DD-RSH-CAM predicts that a vacant O site (Va(O)) in Ti3O3N2 (space group Cm) (2a site at (0.91, 0, 0.56)) (remark: further charges may be stable) has a (2+/+) level relative to the valence band maximum of 2.67 eV and a (2+/+) level's depth below the conduction band minimum of 0.80 eV.
r²SCAN+rVV10 with HSE06 band edges gives a F atom occupying a Te lattice site (F(Te)) in tetradymite-type Sb2Te2Se (space group R-3m) (remark: further charges may be stable) a (+/-) level relative to the valence band maximum of 0.31 eV and a (+/-) level's depth below the conduction band minimum of 0.04 eV.
r²SCAN+rVV10 with HSE06 band edges gives Li on Ca's site in Ba2CaBi2 (space group Cmc21) a (0/-) level relative to the valence band maximum of 0.06 eV and a (0/-) level's depth below the conduction band minimum of 1.31 eV.
r²SCAN with HSE06 band edges gives a N atom occupying a Te lattice site (N(Te)) in HfCu2Te2Se (space group C2/m) (Wyckoff position 4i (0.42, 0, 0.63)) a (0/-) level relative to the valence band maximum of 0.02 eV and a (0/-) level's depth below the conduction band minimum of 0.86 eV.
r²SCAN+rVV10 with HSE06 band edges predicts that Cd vacancy in HgCd2Te3 (space group Cmc21) (remark: further charges may be stable) has a (0/2-) level relative to the valence band maximum of 0.32 eV and a (0/2-) level's depth below the conduction band minimum of 0.75 eV.
HSE06 hybrid DFT gives a Mg–Nb defect pair (Mg(Ti)–Nb(Ti)) in rutile TiO2 (remark: sensitive to the host's soft mode; the host may rearrange around Mg_Ti–Nb_Ti(+1)) a (+/-) level relative to the valence band maximum of 0.42 eV and a (+/-) level's depth below the conduction band minimum of 2.96 eV.
HSE06 hybrid DFT gives a Sb atom occupying a Ge lattice site (Sb(Ge)) in celsian-type Al2BaGe2O8 (Wyckoff position 8f (0.08, 0.37, 0.52)) a (+/0) level relative to the valence band maximum of 3.80 eV, a (+/0) level's depth below the conduction band minimum of 2.12 eV, a (0/-) level relative to the valence band maximum of 4.18 eV and a (0/-) level's depth below the conduction band minimum of 1.74 eV.
HSE06 hybrid DFT gives Al on Si's site in MgCdSi2P4 (space group I-4) (site 2d at 0 0.5 0.75) (remark: further charges may be stable) a (+/-) level relative to the valence band maximum of 0.36 eV and a (+/-) level's depth below the conduction band minimum of 1.75 eV.
r²SCAN with HSE06 band edges predicts that S on O's site in WO3 (space group P21/c) (site 4e at 0.25 0.18 0.49) (remark: further charges may be stable) has a (4+/0) level relative to the valence band maximum of 2.14 eV and a (4+/0) level's depth below the conduction band minimum of 0.95 eV.
DD-RSH-CAM gives a Te antisite on the Zn site (Te(Zn)) in ordered Cd0.8Zn0.2Te (space group R3m) a (-/2-) level relative to the valence band maximum of 1.69 eV and a (-/2-) level's depth below the conduction band minimum of 0.29 eV.
r²SCAN with HSE06 band edges gives Cr on Zn's site in Ca2CuZn2P3 (space group P63/mmc) (remark: further charges may be stable) a (0/-) level relative to the valence band maximum of 0.13 eV and a (0/-) level's depth below the conduction band minimum of 0.75 eV.
HSE06 hybrid DFT predicts that a C–vacancy defect pair (C(B)–Va(B)) in h-BN has a (0/-) level relative to the valence band maximum of 2.61 eV, a (0/-) level's depth below the conduction band minimum of 2.94 eV, a (-/2-) level relative to the valence band maximum of 4.01 eV and a (-/2-) level's depth below the conduction band minimum of 1.54 eV.